Relaxed structures from a DFT study of B on Al's site at the Al core of the perfect 60° dislocation in AlAs (F-43m)

They can include metastable forms and reference structures, such as a clean host or a free molecule. Learned potentials proposed many of the starting structures, and made any amorphous part.

The defect in the dipole's cell (Al287As288B, charge -2), relaxed in r2SCAN:
576
Lattice="18.933 -19.7561 -0.9002 22.6942 19.7561 0.4501 0 0 16.0645" pbc="T T T"
As 24.941 -0.411 -0.217
Al 27.225 0.487 -0.192
As 23.049 -3.692 -0.015
Al 18.338 -2.875 -0.028
Al 25.368 -2.848 -0.001
As 20.894 -6.986 0.146
Al 23.206 -6.156 0.118
As 16.095 -3.751 0.068
As 30.379 -3.429 0.132
As 20.658 -16.87 0.206
Al 23.03 -16.035 0.204
As 23.201 -13.564 0.228
Al 25.562 -12.767 0.239
As 25.623 -10.273 0.211
Al 20.941 -9.45 0.211
Al 27.967 -9.428 0.245
As 27.982 -6.909 0.174
Al 16.265 -6.197 0.218
Al 30.323 -5.977 0.227
Al 16.104 -16.066 0.269
As 16.279 -13.606 0.33
Al 18.581 -12.753 0.264
As 18.635 -10.291 0.264
Al 14.055 -9.508 0.392
As 14.008 -7.075 0.397
Al 11.628 -3.013 0.424
Al 32.914 -2.765 0.401
As 11.121 -0.632 0.353
As 11.77 -10.336 0.523
Al 9.462 -6.38 0.628
As 33.56 -0.382 0.622
As 40.49 -0.44 0.587
Al 35.938 0.411 0.616
As 7.141 -7.059 0.737
As 9.454 -3.994 0.754
As 36.495 2.837 0.79
Al 5.163 -2.84 0.888
Al 34.456 6.997 0.919
Al 1.219 0.448 1.043
Al 32.13 3.857 1.036
As 32.142 6.28 1.039
As 5.736 -0.423 1.079
Al 8.178 0.34 1.081
As 8.85 2.759 1.131
Al 29.842 10.282 1.12
Al 11.358 3.464 1.247
As 11.33 6.013 1.228
Al 27.579 7.097 1.207
As 13.675 9.454 1.236
As 27.535 9.521 1.215
As 25.332 6.177 1.326
Al 13.665 6.936 1.297
As 20.684 9.449 1.334
Al 16.026 10.272 1.301
Al 22.993 10.292 1.312
As 16.096 12.752 1.289
As 23.046 12.753 1.331
Al 18.452 13.567 1.339
Al 25.352 13.615 1.296
As 16.257 2.844 1.429
As 29.965 2.846 1.441
Al 25.497 3.721 1.428
As 18.416 6.153 1.373
Al 20.729 6.983 1.373
As 18.661 16.029 1.388
As 25.533 16.071 1.37
Al 21.032 16.884 1.405
As 14.422 -0.524 1.526
As 23.236 2.859 1.487
Al 18.571 3.685 1.465
Al 16.669 0.391 1.63
As 21.376 -0.436 1.712
Al 23.65 0.418 1.711
As 28.605 -0.22 1.851
As 19.529 -3.712 2.001
As 26.677 -3.59 2.039
Al 21.814 -2.873 1.963
As 24.427 -6.952 2.139
Al 19.709 -6.168 2.145
Al 14.922 -2.914 2.056
Al 29.04 -2.663 2.085
Al 19.537 -16.036 2.222
Al 22.05 -12.734 2.237
As 22.115 -10.263 2.22
Al 24.446 -9.434 2.209
As 17.426 -7.016 2.225
Al 26.757 -6.081 2.159
As 17.21 -16.905 2.258
As 19.722 -13.573 2.263
As 29.126 -10.319 2.269
Al 17.484 -9.469 2.276
As 31.487 -6.888 2.263
Al 15.166 -12.763 2.351
As 15.199 -10.318 2.384
Al 12.866 -6.268 2.421
Al 33.874 -6.142 2.389
As 12.744 -3.848 2.414
As 34.046 -3.677 2.416
Al 10.629 -9.539 2.549
Al 36.467 -2.87 2.498
Al 32.333 0.642 2.536
B 30.227 0.951 2.502
As 10.607 -7.133 2.61
As 37.056 -0.453 2.588
Al 39.405 0.415 2.599
Al 6.053 -6.215 2.769
Al 8.449 -3.105 2.8
Al 35.452 3.733 2.824
As 6.135 -3.779 2.873
As 35.572 6.174 2.9
As 33.184 2.967 2.989
As 9.014 -0.731 3.105
As 2.288 -0.404 3.054
Al 4.669 0.444 3.087
As 5.235 2.876 3.111
Al 7.671 3.631 3.136
Al 31.009 7.108 3.054
As 30.996 9.522 3.106
Al 28.782 3.979 3.238
As 7.786 6.125 3.153
As 28.703 6.387 3.208
Al 10.161 6.91 3.218
Al 12.512 10.342 3.226
Al 26.415 10.318 3.248
As 12.667 2.733 3.287
As 14.888 6.13 3.327
Al 24.187 7.006 3.335
As 17.197 9.444 3.322
As 24.129 9.461 3.313
Al 19.528 10.271 3.342
As 19.595 12.738 3.349
As 26.442 12.76 3.288
Al 21.924 13.582 3.349
Al 13.137 0.267 3.434
As 26.634 2.884 3.424
Al 14.997 3.643 3.399
As 21.898 6.159 3.385
Al 17.222 6.967 3.369
As 22.129 16.042 3.409
Al 24.465 16.92 3.393
As 19.779 2.86 3.496
Al 22.066 3.699 3.478
As 17.899 -0.438 3.682
As 24.831 -0.417 3.745
Al 20.175 0.412 3.688
Al 27.103 0.44 3.682
As 23.041 -3.698 3.996
Al 18.341 -2.871 3.987
Al 25.353 -2.836 3.999
Al 23.202 -6.158 4.131
As 16.099 -3.744 4.083
As 30.391 -3.416 4.149
As 20.653 -16.873 4.224
Al 23.027 -16.036 4.221
As 23.2 -13.565 4.244
As 25.624 -10.271 4.226
Al 20.939 -9.451 4.226
As 20.891 -6.988 4.16
As 27.984 -6.902 4.187
Al 16.272 -6.189 4.234
Al 30.324 -5.964 4.243
Al 16.106 -16.066 4.277
As 16.28 -13.606 4.342
Al 18.58 -12.753 4.277
Al 25.561 -12.765 4.254
As 18.633 -10.292 4.278
Al 27.967 -9.422 4.258
Al 14.07 -9.489 4.406
As 14.015 -7.06 4.413
Al 11.628 -3.011 4.441
Al 32.932 -2.739 4.409
As 11.121 -0.631 4.369
As 11.786 -10.298 4.535
As 33.575 -0.362 4.478
Al 9.463 -6.379 4.644
As 40.46 -0.435 4.618
Al 35.928 0.402 4.573
As 7.143 -7.058 4.756
As 9.454 -3.993 4.771
Al 30.228 1.007 4.807
As 36.508 2.828 4.794
Al 5.165 -2.841 4.905
Al 34.48 7.044 4.921
Al 32.137 3.973 4.986
As 32.167 6.377 5.036
As 5.743 -0.425 5.098
Al 8.184 0.34 5.098
Al 1.202 0.446 5.068
As 8.852 2.76 5.147
Al 29.844 10.282 5.14
As 11.332 6.014 5.244
As 29.845 3.347 5.267
Al 11.361 3.465 5.264
As 25.328 6.187 5.344
Al 13.667 6.937 5.314
Al 27.577 7.101 5.253
As 13.676 9.456 5.253
As 27.536 9.525 5.253
Al 16.026 10.279 5.322
Al 22.996 10.289 5.329
As 23.05 12.75 5.349
As 16.091 12.763 5.313
Al 25.355 13.613 5.312
As 16.257 2.843 5.446
Al 25.482 3.734 5.401
As 18.418 6.151 5.39
Al 20.731 6.982 5.388
As 20.687 9.446 5.351
Al 18.45 13.571 5.359
As 18.65 16.035 5.411
As 25.537 16.068 5.387
Al 21.023 16.885 5.425
As 14.422 -0.524 5.542
As 23.228 2.863 5.503
Al 18.571 3.684 5.481
Al 16.669 0.391 5.646
As 21.377 -0.433 5.737
As 28.33 -0.292 5.721
Al 23.651 0.423 5.724
As 19.53 -3.711 6.017
As 26.642 -3.628 6.043
Al 21.814 -2.872 5.974
Al 14.922 -2.914 6.072
Al 28.977 -2.673 6.053
Al 19.529 -16.039 6.238
As 22.108 -10.27 6.236
Al 24.439 -9.445 6.225
As 17.429 -7.014 6.241
As 24.413 -6.967 6.153
Al 19.711 -6.167 6.161
Al 26.741 -6.106 6.171
As 17.198 -16.908 6.274
As 19.716 -13.576 6.278
Al 22.045 -12.739 6.252
As 29.126 -10.317 6.282
Al 17.487 -9.466 6.292
As 31.486 -6.884 6.277
Al 15.171 -12.756 6.363
As 15.203 -10.312 6.398
Al 12.866 -6.268 6.438
Al 33.866 -6.12 6.411
As 12.744 -3.848 6.431
As 34.025 -3.644 6.449
Al 32.358 0.699 6.362
Al 36.449 -2.862 6.517
Al 10.63 -9.539 6.566
As 10.607 -7.133 6.628
As 36.964 -0.434 6.615
Al 39.349 0.418 6.626
Al 6.055 -6.215 6.788
Al 8.45 -3.105 6.818
Al 35.449 3.752 6.803
As 6.137 -3.779 6.891
As 33.172 3.002 6.925
As 35.575 6.189 6.903
As 9.018 -0.731 7.123
As 2.291 -0.409 7.067
Al 4.67 0.443 7.102
As 5.235 2.875 7.126
Al 31.018 7.104 7.074
As 30.996 9.518 7.13
Al 7.671 3.631 7.152
As 7.785 6.125 7.168
Al 10.161 6.911 7.232
Al 12.512 10.345 7.24
As 12.668 2.733 7.304
Al 28.748 3.956 7.285
As 14.89 6.13 7.343
As 28.712 6.368 7.271
As 17.2 9.443 7.338
As 24.129 9.46 7.334
Al 26.411 10.33 7.274
As 26.441 12.767 7.31
As 26.592 2.924 7.441
Al 14.999 3.643 7.417
As 21.896 6.16 7.405
Al 17.224 6.966 7.386
Al 24.183 7.005 7.356
Al 19.531 10.269 7.359
As 19.598 12.736 7.364
Al 21.927 13.579 7.366
As 22.131 16.039 7.422
Al 24.468 16.914 7.41
Al 13.139 0.267 7.452
As 19.778 2.858 7.515
Al 22.063 3.701 7.495
As 17.894 -0.44 7.7
Al 20.169 0.41 7.706
Al 27.118 0.52 7.662
As 24.87 -0.409 7.768
As 23.04 -3.696 8.012
Al 18.34 -2.874 8.003
Al 25.353 -2.844 8.007
Al 23.201 -6.16 8.146
As 16.097 -3.748 8.1
As 30.345 -3.417 8.145
As 20.651 -16.873 8.237
Al 23.025 -16.037 8.235
As 25.621 -10.277 8.242
Al 20.939 -9.452 8.242
As 20.89 -6.988 8.177
As 27.975 -6.915 8.2
Al 16.269 -6.193 8.249
Al 16.094 -16.065 8.287
As 23.198 -13.567 8.259
Al 18.578 -12.754 8.293
Al 25.56 -12.769 8.27
As 18.633 -10.292 8.295
Al 27.965 -9.432 8.273
Al 30.31 -5.97 8.251
As 16.275 -13.605 8.357
Al 14.065 -9.497 8.421
As 14.012 -7.067 8.428
Al 32.864 -2.711 8.428
As 11.124 -0.63 8.388
Al 11.629 -3.011 8.459
As 33.357 -0.27 8.506
As 11.779 -10.315 8.551
As 40.46 -0.436 8.615
Al 35.816 0.442 8.594
Al 9.464 -6.378 8.662
As 7.144 -7.058 8.775
As 9.455 -3.993 8.789
As 36.478 2.847 8.795
Al 5.165 -2.843 8.923
Al 34.476 7.023 8.933
Al 32.179 3.911 8.972
As 32.164 6.323 9.05
As 5.741 -0.426 9.114
Al 8.182 0.339 9.115
Al 1.201 0.447 9.073
As 8.851 2.759 9.164
As 29.909 3.145 9.234
Al 29.846 10.283 9.16
Al 11.36 3.465 9.28
As 11.331 6.014 9.259
Al 13.666 6.937 9.329
Al 27.569 7.119 9.281
As 13.676 9.457 9.267
As 27.534 9.537 9.278
Al 16.024 10.28 9.334
As 16.093 12.765 9.322
Al 25.357 13.607 9.338
Al 25.465 3.739 9.446
As 18.42 6.15 9.409
As 25.326 6.191 9.37
Al 20.733 6.98 9.411
As 20.689 9.445 9.37
Al 22.998 10.287 9.35
As 23.051 12.748 9.368
Al 18.451 13.573 9.371
As 18.654 16.035 9.417
As 25.537 16.064 9.407
Al 21.025 16.883 9.436
As 16.261 2.843 9.465
As 23.22 2.859 9.525
Al 18.576 3.683 9.503
As 14.426 -0.525 9.561
Al 16.674 0.39 9.667
Al 23.649 0.42 9.735
As 21.378 -0.437 9.752
As 28.258 -0.368 9.759
As 19.528 -3.712 10.034
Al 21.813 -2.876 9.993
As 26.63 -3.65 10.063
Al 14.923 -2.916 10.089
Al 28.979 -2.753 10.102
Al 30.22 0.932 10.114
Al 19.525 -16.039 10.25
Al 24.437 -9.451 10.241
As 24.407 -6.974 10.17
Al 19.71 -6.168 10.177
Al 26.736 -6.127 10.188
As 17.191 -16.904 10.283
As 19.714 -13.576 10.294
Al 22.043 -12.742 10.268
As 22.106 -10.272 10.252
As 29.126 -10.32 10.298
Al 17.487 -9.465 10.308
As 17.427 -7.014 10.258
As 31.484 -6.881 10.286
Al 15.177 -12.752 10.382
As 15.202 -10.31 10.415
Al 33.866 -6.118 10.413
As 12.745 -3.852 10.447
As 34.029 -3.636 10.431
Al 12.865 -6.272 10.454
Al 36.459 -2.857 10.522
Al 10.631 -9.546 10.582
As 10.606 -7.139 10.644
As 36.971 -0.425 10.581
Al 39.356 0.421 10.615
Al 32.655 0.677 10.723
Al 6.054 -6.22 10.808
Al 8.449 -3.108 10.835
Al 35.495 3.767 10.837
As 6.136 -3.783 10.908
As 35.581 6.199 10.927
As 33.208 3.05 10.975
As 9.015 -0.734 11.139
As 2.284 -0.403 11.078
Al 4.667 0.444 11.116
As 5.233 2.876 11.141
Al 31.032 7.087 11.088
As 30.999 9.502 11.143
Al 7.67 3.631 11.167
As 7.785 6.124 11.184
Al 10.16 6.909 11.248
As 12.666 2.731 11.32
Al 28.785 3.929 11.262
As 28.73 6.336 11.265
Al 12.512 10.344 11.254
Al 26.419 10.309 11.312
As 26.444 12.752 11.336
Al 14.997 3.642 11.432
As 14.887 6.129 11.358
As 21.901 6.155 11.428
Al 17.221 6.966 11.4
Al 24.188 7.004 11.386
As 17.197 9.444 11.35
As 24.13 9.458 11.357
Al 19.528 10.271 11.373
As 19.595 12.739 11.378
Al 21.924 13.582 11.38
As 22.13 16.042 11.436
Al 24.465 16.921 11.423
Al 13.136 0.264 11.467
As 19.786 2.857 11.538
As 26.619 2.902 11.454
Al 22.073 3.696 11.528
As 17.908 -0.438 11.721
Al 20.188 0.411 11.734
Al 27.06 0.48 11.74
As 24.829 -0.435 11.795
As 23.034 -3.705 12.031
Al 18.342 -2.873 12.022
Al 25.349 -2.865 12.036
As 16.099 -3.747 12.117
As 20.887 -6.991 12.194
As 27.979 -6.917 12.219
Al 23.198 -6.167 12.165
As 30.37 -3.425 12.179
As 20.646 -16.871 12.252
Al 16.112 -16.061 12.313
Al 23.023 -16.037 12.25
As 23.197 -13.567 12.275
Al 18.581 -12.752 12.311
Al 25.559 -12.77 12.286
As 18.632 -10.292 12.312
As 25.621 -10.277 12.258
Al 20.938 -9.454 12.259
Al 27.966 -9.435 12.291
Al 16.269 -6.193 12.267
Al 30.32 -5.984 12.273
As 16.279 -13.602 12.378
Al 14.065 -9.498 12.44
As 14.012 -7.068 12.446
As 11.122 -0.635 12.403
Al 11.627 -3.017 12.474
Al 32.922 -2.771 12.454
As 11.779 -10.316 12.57
As 40.448 -0.429 12.625
Al 35.991 0.418 12.647
Al 9.462 -6.387 12.679
As 33.634 -0.391 12.657
As 7.142 -7.074 12.791
As 9.453 -4 12.805
As 36.504 2.848 12.831
Al 5.164 -2.839 12.937
Al 32.173 3.917 13.033
Al 34.477 7.023 12.96
As 5.741 -0.423 13.126
Al 8.182 0.34 13.13
Al 1.195 0.449 13.086
As 32.163 6.326 13.078
As 8.851 2.76 13.179
Al 29.847 10.264 13.178
As 29.901 3.143 13.259
Al 11.359 3.465 13.296
As 11.331 6.014 13.276
Al 13.665 6.938 13.344
Al 27.612 7.027 13.328
As 13.675 9.457 13.282
As 27.552 9.468 13.302
Al 16.023 10.281 13.346
As 16.09 12.767 13.33
Al 25.35 13.62 13.346
As 18.415 6.149 13.422
As 25.341 6.174 13.391
Al 20.727 6.982 13.423
As 20.683 9.446 13.383
Al 22.99 10.29 13.365
As 23.047 12.751 13.381
Al 18.449 13.576 13.384
As 18.653 16.042 13.428
As 25.534 16.074 13.418
Al 21.025 16.888 13.449
As 16.256 2.841 13.479
Al 18.57 3.682 13.517
Al 25.511 3.726 13.481
As 14.421 -0.528 13.574
As 23.254 2.856 13.551
Al 16.668 0.388 13.679
As 21.406 -0.431 13.785
As 28.277 -0.372 13.79
Al 23.69 0.42 13.799
Al 30.314 0.86 13.886
Al 21.818 -2.874 14.016
As 19.533 -3.709 14.052
As 26.637 -3.653 14.085
Al 14.92 -2.918 14.105
Al 28.989 -2.757 14.13
As 24.409 -6.973 14.188
Al 19.711 -6.166 14.196
Al 26.739 -6.127 14.207
As 17.203 -16.905 14.31
Al 19.532 -16.038 14.272
As 19.718 -13.575 14.312
Al 22.046 -12.74 14.285
As 22.107 -10.271 14.269
As 29.125 -10.319 14.318
Al 17.487 -9.466 14.326
Al 24.438 -9.45 14.258
As 17.428 -7.014 14.275
As 31.487 -6.891 14.309
Al 15.174 -12.756 14.402
As 15.201 -10.313 14.434
Al 33.873 -6.142 14.439
Al 12.862 -6.276 14.471
As 12.742 -3.855 14.463
As 34.048 -3.671 14.471
Al 36.473 -2.869 14.548
Al 10.625 -9.556 14.602
As 10.603 -7.147 14.662
As 37.029 -0.445 14.662
Al 39.392 0.417 14.66
Al 32.679 0.649 14.699
Al 6.053 -6.215 14.816
Al 8.448 -3.106 14.849
As 6.134 -3.779 14.921
Al 35.481 3.758 14.868
As 35.578 6.191 14.949
As 33.196 3.031 15.018
As 2.288 -0.402 15.088
Al 4.668 0.445 15.129
Al 31.023 7.069 15.122
As 9.014 -0.731 15.154
As 5.234 2.877 15.156
Al 7.67 3.631 15.183
As 7.784 6.125 15.201
As 30.994 9.487 15.164
As 12.665 2.732 15.336
As 28.767 6.2 15.321
Al 10.16 6.909 15.266
Al 12.512 10.339 15.273
Al 26.41 10.327 15.293
As 26.439 12.765 15.335
Al 14.996 3.643 15.448
As 14.886 6.13 15.374
As 21.894 6.158 15.435
Al 17.22 6.967 15.415
Al 24.182 7.001 15.394
As 17.195 9.444 15.364
As 24.127 9.458 15.363
Al 19.526 10.272 15.388
As 19.593 12.74 15.391
Al 21.922 13.584 15.394
As 22.129 16.044 15.45
Al 24.465 16.922 15.439
Al 13.136 0.266 15.482
As 19.781 2.858 15.546
As 26.649 2.879 15.497
Al 22.07 3.699 15.534
Al 28.886 3.743 15.458
As 17.894 -0.442 15.73
Al 20.169 0.409 15.74
